V3Mo5N8 (P2/m), neutral V vacancy (site 1 of 2), 32-atom cell, from the pure elements | SevenNet-0 (machine-learned potential) | formation energy: 2.2 eV
Ti2CoNi2Si4 (P3m1), neutral missing Ni atom (next to 5 Si and 3 Ti), vs. pure elements, 36 atoms/cell | r2SCAN+rVV10 | formation energy: 2.2 eV
Na2ZrF6 (P-31m), neutral Ar interstitial, 27-atom cell, from the pure elements | GGA-PBEsol | formation energy: 1.8 eV
Mg2RuSn (P63/mmc), neutral Sn on the Mg site, vs. pure elements, 32 atoms/cell | GGA-PBEsol | formation energy: -0.3 eV
Cu2GeTe3 (Fdd2), neutral missing Ge atom, vs. pure elements, 24 atoms/cell | GGA-PBEsol | formation energy: 1.0 eV
Y2TiPd9 (P4/mmm), neutral Pd on the Y site, vs. pure elements, 24 atoms/cell | PET-OMat-S (machine-learned potential) | formation energy: 3.5 eV
La2ScPt4Al3 (P-4m2), neutral missing Pt atom (site 1 of 3), vs. pure elements, 30 atoms/cell | GGA-PBEsol | formation energy: 2.1 eV
Cs2BaSn2Te4 (C2/m), neutral Sn vacancy, 27-atom cell, from the pure elements | AM05 (remark: doubtful: it includes the strain energy of another functional's geometry) | formation energy: 2.0 eV
WIr2Co (Amm2), neutral W-on-Ir antisite (site 3 of 3), 32-atom cell, from the pure elements | r²SCAN (remark: doubtful) | formation energy: 1.1 eV
Ac2CoCuO6 (C2/m), neutral missing Co atom, vs. pure elements, 40 atoms/cell | r²SCAN | formation energy: 4.5 eV
half-Heusler NiMnSb, neutral missing Mn atom, vs. pure elements, 24 atoms/cell | GGA-PBEsol | formation energy: 0.7 eV
SrPdZnGa (R3m), neutral missing Pd atom, vs. pure elements, 32 atoms/cell | r²SCAN | formation energy: 1.7 eV
Sc2GaAl2N5 (R-3m), neutral Al on the Ga site, vs. pure elements, 40 atoms/cell | rev-vdW-DF2 (remark: doubtful: it includes the strain energy of another functional's geometry) | formation energy: -2.5 eV
LaIr2Ga2 (P4/nmm), neutral Ir-on-La antisite, 30-atom cell, from the pure elements | r²SCAN | formation energy: 5.6 eV
epsilon carbide (Fe3C), neutral missing C atom, C-rich case, periodic cell with 24 atoms | MACE-MPA-0 (machine-learned potential) | formation energy: 0.4 eV
Ag5Al (P4/mmm), neutral Al on the Ag site (site 3 of 3), Ag-rich case, periodic cell with 24 atoms | r2SCAN+D3(BJ)-ATM | formation energy: -0.1 eV
Ni4CuAl3 (P4/mmm), neutral Cu vacancy, 32-atom cell, from the pure elements | PET-OMat-S (machine-learned potential) | formation energy: 1.2 eV
Pt5S4Se3Te3 (P3m1), neutral Te interstitial, vs. pure elements, 45 atoms/cell | PET-OMat-S (machine-learned potential) (remark: doubtful: it includes the strain energy of another functional's geometry) | formation energy: 2.4 eV
ordered InAs0.25Sb0.75 (Pm), neutral missing Sb atom (site 3 of 3), vs. pure elements, 32 atoms/cell | PET-OMat-S (machine-learned potential) | formation energy: 1.8 eV
MnPd2Ga (P4/mmm), neutral Pd-on-Mn antisite, 32-atom cell, from the pure elements | HSE06 (remark: doubtful: it includes the strain energy of another functional's geometry) | formation energy: -0.2 eV
ordered Sn0.25Si0.25Ge0.5 (Cm), neutral Sn on the Si site (site 2 of 4), vs. pure elements, 32 atoms/cell | AM05 (remark: doubtful: it includes the strain energy of another functional's geometry) | formation energy: 0.1 eV
Mg2Pt5Sb (Pbam), neutral Mg vacancy, 32-atom cell, from the pure elements | AM05 (remark: doubtful: it includes the strain energy of another functional's geometry) | formation energy: 2.3 eV
In4GaAs3Sb2 (Cm), neutral missing In atom (site 2 of 4), vs. pure elements, 30 atoms/cell | r2SCAN+D4+SOC (remark: doubtful: it includes the strain energy of another functional's geometry) | formation energy: 3.2 eV
Co3Ag2Al3 (C2), neutral Al on the Ag site (next to 2 Ag, 6 Al and 4 Co), vs. pure elements, 32 atoms/cell | r²SCAN | formation energy: -0.5 eV